According to PBEsol, ZnCd4HgS6 in Pm has a mean Cd–neighbor distance (4 nearest neighbors) of 2.515 angstrom and a mean Zn–neighbor distance (4 nearest neighbors) of 2.363 angstrom. At the PBE+D3 level, ordered Zn₀.₅Cd₀.₅SnO₃ in Cm, monoclinic shows an average volume per atom of 13.5 Å^3/atom. According to PBE, Ni2ZrTiO6 in R3 has a lattice parameter a of 5.218 angstrom and a unit-cell parameter c of 13.86 angstrom. At the PBE+D3(BJ) level, Ti substituting for Al (site 3 of 3) in Tl₃Al₃Se₅Te in Cm, monoclinic (site fraction 1/9) shows a lattice parameter a of 19.91 angstrom, a lattice constant b of 3.979 angstrom, a unit-cell parameter c of 9.359 angstrom, a mean distance between the dopant and its 4 nearest neighbours of 2.600 angstrom and a per-atom volume change ΔV/V0 of -0.674 %. At the r2SCAN+D4 level, ordered In₀.₇₅Ga₀.₂₅Te₀.₅Se₀.₅ in Cm, monoclinic shows an electron band mass of 0.12 mₑ. At the LDA level, the (010) surface of ordered Ga₀.₄Al₀.₆P in Cm, monoclinic (d_slab = 5.8 Å) (remark: doubtful: it includes the strain energy of another functional's geometry) shows a surface energy of 1.10 J/m². According to PBEsol, a (001)-oriented film of CuAl₅ (film thickness ~13 Å, {111}-oriented with respect to the parent cubic axes, Pt in place of the outermost Al) has a workfunction of 4.73 eV. At the PBE0@PBE level, K₂AgGaF₆ in Fm3̄m, cubic shows a theoretical energy gap of 5.01 eV. At the PBE level, the (001) surface of scheelite-type zirconium silicate (d_slab = 10.5 Å) shows an electron affinity (EA) of 3.30 eV. At the PBEsol level, the (110) surface of aluminum nitride in F4̄3m, cubic (d_slab = 15.5 Å) shows an ionisation energy of 5.72 eV. Experimentally, AlN (P63mc) has an ionisation energy of 9.5 eV (air-exposed epitaxial film, unchanged after sputter and anneal, synchrotron ARUPS). According to PBEsol, cubic diamond (carbon) has a theoretical energy gap of 4.00 eV. Experimentally, it has a band gap of 5.4 eV (diamond, 300 K). At the r2SCAN+D3(BJ)-ATM level, Sn2GeSiO8 in C2 shows a theoretical energy gap of 3.37 eV.